Mg_Hf in the TiN(001)/m-HfO2(010)/TiN(001) stack with 3.7 excess O per nm², in the m-HfO2 dielectric, 3.2 Å from the terminating plane of the electrode at interface 1, first shell of 6 O, density per area 9.4×10¹³ cm⁻² | r²SCAN (remark: one site in one model; not checked against measurements) | formation energy at the electrode's Fermi level (against hcp Mg and hcp Hf): 1.98 eV